Within rev-vdW-DF2, the band of the Si-O stretch of OH bonded to Si and Zr (one mode per cell) at the reacting site after the step Zr-O-H* + HfCl4 → Zr-O-HfCl3* + HCl (earlier: ZrCl4 binds at O-H and loses Cl as HCl, then H2O replaces the grafted group's Cl with OH, releasing HCl (three times)) on low-cristobalite SiO2(101) (single-silanol coverage: 4.9 nm⁻²) (1.6 nm² cell) (remark: not checked against measurements; the product may have lower forms; less sure, as it couples to atoms that were held) is found to have an IR band intensity per simulation cell (electric field along the surface normal) of 9.0 km/mol.
Within r2SCAN+rVV10, the band of the bend of SiH bonded to three Si (6 modes per cell) at the reacting site before the step Si-H* + Si(nPr)Cl3 → Si-Si(nPr)Cl2* + HCl on H-saturated Si(100)-2×1 (two H per dimer, one on each Si) (1.2 nm² cell) (remark: not checked against measurements) is found to have an IR band intensity per simulation cell (electric field along the surface normal) of 0.7 km/mol.